We ran rev-vdW-DF2 on the reaction H2O* → OH* + H* on Rh(111) precovered with 1.9 acac per nm² (1.57 nm² cell, acac: acetylacetonate) (remark: this method missed its lab check on clean surfaces' barriers; any barrier to entering the layer is left out) and found that its energy of the transition state relative to the gas-phase reactant is 0.21 eV. When CH$_{3}$CH(CH$_{3}$)OH* → CH$_{3}$CH(CH$_{2}$)OH* + H* on Ru(0001) with 1.3 1,5-cyclooctadiene molecules per nm² preadsorbed (1.59 nm² cell, cod: 1,5-cyclooctadiene) is calculated with RPBE//rev-vdW-DF2 (remark: any barrier to entering the layer is left out), the energy of the transition state relative to the gas-phase reactant is 1.32 eV. We ran RPBE//rev-vdW-DF2 on the reaction CoCp(CO)2* → Co(CO)2* + (Cp)* on Si-terminated CoSi2(111) precovered with 8.1 H per nm² (1.49 nm² cell) (remark: the layer has a lower arrangement that the search missed; DFT didn't follow the whole path) and found that its energy of the transition state relative to the gas-phase reactant is 0.91 eV. We ran RPBE//rev-vdW-DF2 on the dissociation of adsorbed Ir(CH$_{2}$CHCH$_{2}$)$_{3}$ into adsorbed Ir(CH$_{2}$CHCH$_{2}$)$_{2}$(CH$_{2}$CCH$_{2}$) and H on CO-precovered Ir(211) (7.7 CO per nm²) (1.82 nm² surface supercell) (remark: any barrier to entering the layer is left out) and found that its energy of the transition state relative to the gas-phase reactant is 2.76 eV. When the dissociation of adsorbed MoOCl$_{4}$ into adsorbed MoOCl$_{3}$ and Cl on CH$_{3}$-precovered Mo(321) (7.2 CH$_{3}$ per nm²) (1.11 nm² surface supercell) is calculated with optB88-vdW//rev-vdW-DF2 (remark: the same calculation in rev-vdW-DF2 missed its lab check on clean surfaces' barriers; the saddle has no imaginary mode on a rigid slab; the layer rearranges into a higher form than its reference, and a lower one may exist; the search may have missed a lower arrangement of the layer; any barrier to entering the layer is left out), the energy of the transition state relative to the gas-phase reactant is -2.76 eV. When Si$_{2}$Cl$_{6}$(ad) → SiCl$_{2}$SiCl$_{3}$(ad) + Cl(ad) on Co/Si-terminated CoSi(100) precovered with CH$_{2}$CHCH$_{2}$ at 2.6 × 10¹⁴ cm⁻² (1.17 nm² surface supercell) is calculated with r2SCAN+rVV10//rev-vdW-DF2 (remark: the same calculation in rev-vdW-DF2 missed its lab check on clean surfaces' barriers; the slab's lower magnetic state isn't used), the energy of the transition state relative to the gas-phase reactant is -1.28 eV and the energy of the transition state less that on the clean surface, both relative to the gas is 0.37 eV. We ran rev-vdW-DF2 on the reaction Si$_{3}$H$_{8}$* → SiH$_{3}$SiH$_{2}$* + SiH$_{3}$* on Si-terminated NbSi$_{2}$(10$\bar{1}$2) precovered with 7.8 CH$_{3}$O per nm² (1.53 nm² surface supercell) (remark: this method missed its lab check on clean surfaces' barriers; the surface itself rearranges; only an estimate, as no saddle converged) and found that its energy of the transition state relative to the gas-phase reactant is 2.27 eV. When F loss from MoF$_{5}$* to give MoF$_{4}$* and F* on the Si-terminated (110) facet of Mo$_{3}$Si already carrying 17.7 Si adatoms per nm² (1.35 nm² surface supercell) is calculated with optB88-vdW//rev-vdW-DF2 (remark: the same calculation in rev-vdW-DF2 missed its lab check on clean surfaces' barriers; the barrier may be too high, as the path starts above the reactants' lowest state; the surface itself rearranges; the search may have missed a lower arrangement of the layer; the barrier may be too low, as DFT didn't follow the whole path), the energy of the transition state relative to the gas-phase reactant is -1.76 eV and the energy of the transition state less that on the clean surface, both relative to the gas is 0.94 eV. We ran RPBE//rev-vdW-DF2 on Ta(CH$_{3}$)$_{3}$Cl$_{2}$* → Ta(CH$_{2}$)(CH$_{3}$)$_{2}$Cl$_{2}$* + H* on Ta-precovered, Al-terminated Al$_{3}$Ta(110) (17.9 Ta/nm²) (1.4 nm² surface supercell) and found that its energy of the transition state relative to the gas-phase reactant is -3.25 eV. We ran RPBE//rev-vdW-DF2 on the reaction Al(CH3CH(CH2)CH3)2(Me-amd)* → Al(CH3CH(CH2)CH3)(Me-amd)* + CH3CH(CH2)CH3* on Al/Cu-terminated θ-CuAl2(101) (Me-amd: N,N'-dimethylacetamidinate) and found that its energy of the transition state relative to the gas-phase reactant is 0.64 eV. We ran RPBE//rev-vdW-DF2 on the reaction HI* → H* + I* on Ru/Si-terminated CsCl-type RuSi(110) precovered with 5.1 I per nm² (0.97 nm² surface supercell) (remark: any barrier to entering the layer is left out) and found that its energy of the transition state relative to the gas-phase reactant is 0.64 eV. We ran optB88-vdW//rev-vdW-DF2 on decomposition of SiH$_{3}$N(CH$_{3}$)$_{2}$* to N(CH$_{3}$)$_{2}$* + SiH$_{3}$* on C54-structured TiSi$_{2}$(111) with Si termination and a precoverage of 10.3 Cl/nm² (1.36 nm² surface supercell) (remark: the same calculation in rev-vdW-DF2 missed its lab check on clean surfaces' barriers; the layer has a lower arrangement that the search missed; the barrier may be too high, as the path starts above the reactants' lowest state; the surface itself rearranges; counts from the reactant's rearranged layer; the top may be too high, as its layer is in a higher form than the reactant's; may include a further rebuilding of the surface; DFT didn't follow the whole path) and found that its energy of the transition state relative to the gas-phase reactant is 2.06 eV.